formula  symmetry  case  theory  remark  result  experimental value
Cs1 H6 Ir1 Pb1  #156  -  LDA  -  elastic constant C33 32.66 GPa; elastic constant C44 10.07 GPa; Poisson's ratio (Hill average) 0.276; longitudinal speed of sound in a polycrystal 2.459 km/s; transverse speed of sound in a polycrystal 1.367 km/s; elastic Debye temperature 187.1 K  -
Mo1 Ta1 W8  #2  -  PET-MAD-S 1.6 (machine-learned potential)  -  formation energy 0.0 eV/atom  -
α-HgS  -  +0.75% uniaxial strain along [0001]  LDA  -  calculated smallest direct gap 1.300 eV  unstrained HgS (α (cinnabar, hexagonal), P3121): band gap = 2.0 eV
Ag2 As1 Ba1 Ca1 P1  #12  -  r2SCAN  -  density 5.732 g/cm³; mean distance to the nearest neighbour 2.792 Å; lattice constant a 18.34 Å; lattice constant b 4.481 Å; lattice constant c 7.765 Å; β of the conventional cell 115.0 °  -
Ta4Mo3  I4/mmm  -  MACE-MPA-0 (machine-learned potential)  -  formation energy -0.2 eV/atom  -
MgHgZn2Te4  P3m1  -  HSE06  -  lattice constant a 4.464 Å; lattice constant c 14.72 Å; density 5.661 g/cm³; mean distance to the nearest neighbour 2.707 Å; shortest distance from Te to its first shell of neighbours 2.666 Å; longest distance from Te to its first shell of neighbours 2.819 Å  -
Hf1 Mo1 N4 Ti2  #47  -  r2SCAN  -  density 8.616 g/cm³; mean distance to the nearest neighbour 2.139 Å; lattice constant a 3.075 Å; lattice constant b 4.351 Å; lattice constant c 6.140 Å; mean distance from the Mo site to its 6 nearest neighbours 2.182 Å  -
C1 Sc4 Se3  #65  -  PBEsol  -  density of states within about 0.2 eV of the Fermi level 0.365 states/eV per atom; shear modulus (Hill average) 67.67 GPa; Young's modulus (Hill average) 166.2 GPa; Poisson's ratio (Hill average) 0.228; longitudinal speed of sound in a polycrystal 6.206 km/s; transverse speed of sound in a polycrystal 3.683 km/s  -
In1 N4 Sc2 Y1  #99  +0.75% biaxial strain in the (001) plane  LDA  -  calculated band gap 0.3 eV  -
Cu2CdPbS2Se2  C2  -  PBEsol  -  density of states within about 0.2 eV of the Fermi level 0.261 states/eV per atom  -
La2 Nb3 Ru4 Ta1  #21  -  PET-OMat-S (machine-learned potential)  -  volume 21 Å³/atom  -
Mg1 Sn1 Te2  #166  -  PBEsol  -  bulk modulus 48 GPa  -
Hf1 Se2 Te2 Zr1  #164  +1% biaxial strain in the (0001) plane  r2SCAN+D3(BJ)  -  lattice constant a 3.883 Å; lattice constant c 13.01 Å; density 6.673 g/cm³; mean distance to the nearest neighbour 2.792 Å; shortest distance from Hf to its first shell of neighbours 2.698 Å; longest distance from Hf to its first shell of neighbours 2.698 Å  -
wolframite-type NiMoO$_4$  -  -  r2SCAN  not the ground state  volume 10 Å³/atom  -
H1 Rb1 S1  #87  on the lattice of CsHS  r2SCAN  -  mean distance to the nearest neighbour 1.998 Å; mean distance from the Rb site to its 4 nearest neighbours 3.289 Å  -
Al6 Co1 Zn2  #189  -  SevenNet-0 (machine-learned potential)  doubtful: it relaxed to a cell whose proportions differ from the given one's by over 8%  lowest optical phonon at the zone centre (negative if imaginary) 66.19 cm⁻¹  -
PtAu5  Cmmm  -  rMS-RPBEl  -  density of states within about 0.2 eV of the Fermi level 0.329 states/eV per atom  -
Ba2AuSb  R-3m  -  HSE06  -  volume 35 Å³/atom  -
Al1 Cu1 Ni2  #139  -0.5% biaxial strain in the (001) plane  r2SCAN  -  strain normal to the (001) plane 0.734 %  -
Ca3 F2 Sn1  #63  -0.8% biaxial strain in the (001) plane  r2SCAN  -  lattice constant a 8.904 Å; lattice constant b 11.52 Å; lattice constant c 5.289 Å; density 3.391 g/cm³; mean distance to the nearest neighbour 2.449 Å; shortest distance from F to its first shell of neighbours 2.268 Å  -
Ba1 Sn1 Sr1  #216  -  PBEsol  doubtful: the gap is so narrow that the bands may be inverted  hole mass (harmonic mean over directions) 0.480 m_e  -
Si1 Sn9  #160  -  r2SCAN  -  lattice constant a 4.569 Å; lattice constant c 55.94 Å; density 5.402 g/cm³; mean distance to the nearest neighbour 2.767 Å; shortest distance from Sn to its first shell of neighbours 2.612 Å; longest distance from Sn to its first shell of neighbours 2.850 Å  -
wurtzite ZnSe  #186  +3% uniaxial strain along [1-100]  PBEsol  -  calculated smallest direct gap 1.167 eV  unstrained ZnSe (wurtzite, P63mc): band gap = 2.8 eV (0 K, direct)
Al3 Ga1 O4  #1  +2.4% uniaxial strain along [001], other dimensions held  GW (G0W0@HSE06)  -  calculated band gap 4.4 eV  -